Calculated properties

With DFT-PBEsol, we obtain for Cu segregated at the Σ9 (114)[1-10] symmetric tilt grain boundary in fcc Rh (one solute per 1.23 nm² of boundary area) (remark: the same calculation in r2SCAN missed its lab check) a lowest segregation energy, referenced to a substitutional site in bulk Rh (negative values favour segregation) of -0.26 eV.